crystal  symmetry  theory  mean Cs Bader volume [Å^3]  mean Tl Bader volume [Å^3]  mean W Bader volume [Å^3]  mean Br Bader volume [Å^3]
CsTl2WBr8  P2/m  r²SCAN+U+rVV10  38.1  29.4  14.2  36.3